DFT results

Eu₂As₆O₁₁ in P1, no. 1 | r²SCAN | computed smallest valence-to-conduction band separation at the same k-point 0.09 eV